Calculated properties

r²SCAN gives InGeGaTe₃ (#42) a density of states N(E) averaged over approximately E_F ± 0.4 eV of 0.332 states/eV per atom.

r²SCAN predicts that MoCo (#123) has a density of states N(E) averaged over approximately E_F ± 0.4 eV of 0.690 states/eV per atom.

r²SCAN predicts that Co₆ZnGaSn₄ (#191) has a density of states N(E) averaged over approximately E_F ± 0.4 eV of 0.563 states/eV per atom, a spin polarization around the Fermi energy of -43.87 % and a maximum spin magnetic moment on a single atom of 1.602 μ_B.

r2SCAN+rVV10 gives Pt a density of states N(E) averaged over approximately E_F ± 0.4 eV of 1.489 states/eV per atom.

LAK gives Mg₂NbO₃ (#12) a density of states N(E) averaged over approximately E_F ± 0.4 eV of 0.329 states/eV per atom.

DFT-LDA gives SnGe₂Sb₂Te₆ (#160) (P = 2 GPa) a density of states N(E) averaged over approximately E_F ± 0.4 eV of 0.274 states/eV per atom.

r²SCAN predicts that Sc₂TaNbSe₈ (#5) has a density of states N(E) averaged over approximately E_F ± 0.4 eV of 0.079 states/eV per atom.

HSE06+D3(BJ) predicts that Ti₄SnGeAs₂Te₄ (#121) has a density of states N(E) averaged over approximately E_F ± 0.4 eV of 0.306 states/eV per atom.

HSE gives RuGe (#62) a density of states N(E) averaged over approximately E_F ± 0.4 eV of 0.493 states/eV per atom and a maximum zone-centre phonon frequency ω_max of the modelled cell of 287.0 cm-1.

GGA-PBEsol gives Zr3Al3Si2C4 (P-3m1) a density of states N(E) averaged over approximately E_F ± 0.4 eV of 0.292 states/eV per atom.

DFT-LDA gives In3Al3As2N3Sb (Cm) a density of states N(E) averaged over approximately E_F ± 0.4 eV of 0.117 states/eV per atom.

r²SCAN gives Co₉Ni₂Ir (#189) a density of states N(E) averaged over approximately E_F ± 0.4 eV of 0.777 states/eV per atom, a spin polarization around the Fermi energy of -59.82 %, a maximum zone-centre phonon frequency ω_max of the modelled cell of 279.7 cm-1, a maximum spin magnetic moment on a single atom of 1.926 μ_B and an energy of mixing ΔE_mix (reference states: Co₃Ni and Co₃Ir, both in space group P6̄m2) of -20.72 meV/atom.

HSE12s predicts that TiMo₅ (#2) has a density of states N(E) averaged over approximately E_F ± 0.4 eV of 0.466 states/eV per atom.

rSCAN predicts that ScGe (#11) has a density of states N(E) averaged over approximately E_F ± 0.4 eV of 0.478 states/eV per atom.

SG4 gives Pb₃Hg₅S₆Se₂ (#156) a density of states N(E) averaged over approximately E_F ± 0.4 eV of 0.150 states/eV per atom.

GGA-PBEsol predicts that Ba3FeNb2O9 (P-3m1) has a density of states N(E) averaged over approximately E_F ± 0.4 eV of 0.179 states/eV per atom, a spin polarization around the Fermi energy of -98.94 %, a Hill-averaged shear modulus G_H of 80.73 GPa, a Young's modulus (Voigt–Reuss–Hill average) of 206.5 GPa, an elastic tensor component C11 of 268.8 GPa and an elastic tensor component C12 of 101.8 GPa.

GGA-PBEsol gives CdHg₃Bi₄As₄ (#156) a density of states N(E) averaged over approximately E_F ± 0.4 eV of 0.362 states/eV per atom, a Hill-averaged shear modulus G_H of 16.24 GPa, a Young's modulus (Voigt–Reuss–Hill average) of 43.07 GPa, an elastic tensor component C11 of 72.87 GPa, an elastic tensor component C12 of 22.03 GPa and an elastic tensor component C13 of 33.60 GPa.

HSE gives La₃Y₂LuSb₃Bi₃ (#8) a density of states N(E) averaged over approximately E_F ± 0.4 eV of 0.105 states/eV per atom and an energy of mixing ΔE_mix (reference states: LaYSbBi and LaLuSbBi, both in space group R3m) of 0.732 meV/atom.

r2SCAN+D3(BJ)-ATM predicts that Ti4Ta4SeS3 (I4mm) has a density of states N(E) averaged over approximately E_F ± 0.4 eV of 0.510 states/eV per atom and an energy of mixing ΔE_mix (reference states: TiTaSe and TiTaS, both in space group P4/nmm) of 2.956 meV/atom.

BEEF-vdW gives V₂Ni₄Al₃Ga₃ (#139) a density of states N(E) averaged over approximately E_F ± 0.4 eV of 0.542 states/eV per atom.

GGA-PBEsol predicts that Sc3HfZr2Ru6 (Immm) has a density of states N(E) averaged over approximately E_F ± 0.4 eV of 0.516 states/eV per atom, a Hill-averaged shear modulus G_H of 85.67 GPa, a Young's modulus (Voigt–Reuss–Hill average) of 222.6 GPa, a maximum zone-centre phonon frequency ω_max of the modelled cell of 289.5 cm-1, an energy of mixing ΔE_mix (reference states: ScZrRu₂ and ScHfRu₂, both in space group Fm3̄m) of -0.145 meV/atom and a Hill-averaged Poisson ratio of 0.299.

r²SCAN gives MgMo₂O₄ (#227) (P = 9 GPa) a density of states N(E) averaged over approximately E_F ± 0.4 eV of 0.439 states/eV per atom.

GGA-PBEsol predicts that Na₃EuBi₂S₆ (#12) has a density of states N(E) averaged over approximately E_F ± 0.4 eV of 0.773 states/eV per atom, a spin polarization around the Fermi energy of 76.75 % and a maximum spin magnetic moment on a single atom of 6.384 μ_B.

HSE predicts that ZrPtZnIn (Imm2) has a density of states N(E) averaged over approximately E_F ± 0.4 eV of 0.300 states/eV per atom.

r2SCAN+D3(BJ)-ATM gives Zr₄GeSi (#97) a density of states N(E) averaged over approximately E_F ± 0.4 eV of 0.513 states/eV per atom.

LAK predicts that Mg₄CuZn (#97) has a density of states N(E) averaged over approximately E_F ± 0.4 eV of 0.323 states/eV per atom.

HISS predicts that TaVCu₆Zn₄ (#139) (+1.2% [110]/[001] shear strain) (remark: doubtful: it relaxed to a cell whose proportions differ from the given one's by over 8%) has a density of states N(E) averaged over approximately E_F ± 0.4 eV of 0.314 states/eV per atom, a total energy per atom referenced to zero strain of 0.628 meV/atom and a σ_shear of 1.285 GPa.

GGA-PBEsol gives ScZrRuCu (#44) a density of states N(E) averaged over approximately E_F ± 0.4 eV of 0.690 states/eV per atom and a maximum zone-centre phonon frequency ω_max of the modelled cell of 259.7 cm-1.

LDA (VWN) predicts that ScCu3AuSn (R3m) has a density of states N(E) averaged over approximately E_F ± 0.4 eV of 0.535 states/eV per atom.

r²SCAN predicts that LaHf2Hg3In6 (C2/m) has a density of states N(E) averaged over approximately E_F ± 0.4 eV of 0.391 states/eV per atom.

HSE gives Ta₂NiAl₃ (#194) (P = 10 GPa) a density of states N(E) averaged over approximately E_F ± 0.4 eV of 0.275 states/eV per atom.

r²SCAN gives In₆N₃PAs₂ (#157) a density of states N(E) averaged over approximately E_F ± 0.4 eV of 0.126 states/eV per atom.